According to LAK on r2SCAN geometries, an O atom (bonded to 1 Ga and 2 Zn at 1.87 to 1.92 Å) in a-InGaZnO4 cooled at a rate of 270 × 10¹² K/s (sample 8, generated by quenching, no defect introduced) (remark: such values missed their lab check; a learned potential made the glass) has a nuclear quadrupole coupling constant C_Q of ¹⁷O of 3.16 MHz.
At the r²SCAN level, a Ga atom (bonded to 5 O at 1.83 to 2.00 Å) in In-Ga-Zn oxide (amorphous, 2:1:1 metal atomic ratio) (sample 4, generated by quenching, no defect introduced) (remark: such values missed their lab check; a learned potential made the glass; the sign means little, as η is near 1) shows a ⁷¹Ga C_Q of 12.5 MHz and an electric-field-gradient (EFG) asymmetry η of 0.91.